Calculated properties

substitutional Ir on one Al site 5.4 Å below the Al-terminated Al3Ti(110) surface by RPBE on rescaled rev-vdW-DF2 geometries (remark: the same calculation in rev-vdW-DF2 missed its lab check on pure metals) => substitutional energy of Ir at the Al site (μ_Ir and μ_Al from the pure solids) -0.48 eV
Rh in place of one Si atom 0.4 Å below the Si-terminated ZrSi2(021) surface, axes c < a < b, Rh relaxes off the site by RPBE on rescaled rev-vdW-DF2 geometries (remark: the same calculation in rev-vdW-DF2 missed its lab check on pure metals) => substitutional energy of Rh at the Si site (μ_Rh and μ_Si from the pure solids) -1.27 eV, energy change on moving the impurity to this site from an equivalent site 5.3 Å below the surface -1.50 eV